r2SCAN meta-GGA gives the (11-20) facet of Ba₃Ca₄H₁₂BrCl [P-6, No. 174] a γ_surf of 0.43 J/m2.

an optimally tuned hybrid (PBE-based) predicts that Nd₂SeS₂ [Pnma, No. 62] (remark: 4f levels left out) has a computed smallest vertical gap minus fundamental gap at the optimally tuned hybrid level of 0.00 eV, a tuned amount of Fock exchange in the short range of 32.5 % and a spread of the WF selected for tuning of 2.92 Å².